Computed values

Compound  Symmetry  Functional  Result
Ag1 O4 Pt1 Sc1  Imma  r²SCAN  nearest neighbours (Pt–O) 2.05 Å; nearest neighbours (Sc–O) 2.11 Å; nearest neighbours (Ag–O) 2.24 Å
Be1 Pd6 Sb2  P-62m  r²SCAN  reflectance (450 nm) 54 %; reflectance (550 nm) 53 %; reflectance (633 nm) 50 %; reflectance (650 nm) 51 %
Co14 Ni1 Pd1  Amm2  r²SCAN  states at the Fermi level per eV per atom of its element (Co 3d) 0.76; states at the Fermi level per eV per atom of its element (Ni 3d) 0.55; states at the Fermi level per eV per atom of its element (Pd 4d) 0.23
MnCrVS4  Cm  r²SCAN  electrons per atom (filled shells, Mn 3d) 5.3; band centre from the Fermi level (filled shells, Mn 3d) -3.47 eV; electrons per atom (filled shells, Cr 3d) 4.7; band centre from the Fermi level (filled shells, Cr 3d) -2.86 eV; electrons per atom (filled shells, V 3d) 3.8; band centre from the Fermi level (filled shells, V 3d) -1.76 eV
La1 O4 Sc2  Cmcm  r²SCAN  calculated band gap 0.00 eV
Ni2 Pt1 Sr1  R-3m  r²SCAN  bulk modulus 92 GPa
orthorhombic silver indium sulfide  -  r²SCAN  electrons per atom (filled shells, Ag 4d) 9.8; band centre from the valence band top (filled shells, Ag 4d) -2.77 eV; electrons per atom (filled shells, In 5s) 0.9; band centre from the valence band top (filled shells, In 5s) -6.65 eV; electrons per atom (filled shells, In 5p) 1.5; electrons per atom (filled shells, S 3p) 4.8
V5CrGa2  P-4m2  r²SCAN  formation energy -0.21 eV/atom
At1 Fr5 O6  C2/m  r2SCAN+rVV10  calculated band gap 1.29 eV
Ca1 Ga2 Mg3  Immm  r²SCAN  volume 22.5 Å³/atom
C18H20CdN6O8  P-1  r2SCAN+rVV10  mean electron effective mass 9.30 m_e
Sb3 Se2 Te1 Y6  C2/m  r2SCAN+rVV10  interband ε2 (0.5 eV) 14; interband ε2 (0.75 eV) 4.0; interband ε2 (1 eV) 1.9; interband ε2 (1.25 eV) 1.3; interband ε2 (1.5 eV) 2.7; interband ε2 (2 eV) 4.4